At the r2SCAN level, monoclinic BeIr₁₀Zn₉ (20-3) in Cm (slab: large) shows a DFT-r2SCAN adsorption energy of atomic chlorine of -1.91 eV. At the r2SCAN level, orthorhombic AlCu₂ (010) in Cmcm (slab: large) shows a DFT-r2SCAN adsorption energy of atomic chlorine of -1.14 eV. At the r2SCAN level, monoclinic GaNi₂Si in P2₁ (slab: large) shows a DFT-r2SCAN adsorption energy of atomic chlorine of -1.14 eV. According to r2SCAN, the (100) surface of CoSeS in P213 (slab: large) has a DFT-r2SCAN adsorption energy of atomic chlorine of -0.36 eV, a ΔE_ads(OH) at the r²SCAN level of 0.50 eV and a ΔE(Cl*) − ΔE(OH*) computed with r2SCAN of -0.86 eV. At the r2SCAN level, the (170) surface of Mg3In4 in Cmmm (slab: large) shows a DFT-r2SCAN adsorption energy of atomic chlorine of -1.88 eV. According to r2SCAN, rhombohedral Bi₆InMg₈ (0001) in R-3 has a DFT-r2SCAN adsorption energy of atomic chlorine of -1.24 eV. At the r2SCAN level, the (001) surface of MgTiCu in P4/nmm (slab: large) shows a DFT-r2SCAN adsorption energy of atomic chlorine of -2.07 eV, a ΔE_ads(OH) at the r²SCAN level of -1.49 eV and a ΔE(Cl*) − ΔE(OH*) computed with r2SCAN of -0.59 eV. According to r2SCAN, trigonal Bi₄InMg₅ (0001) in P-3m1 (slab: large) has a DFT-r2SCAN adsorption energy of atomic chlorine of -1.14 eV.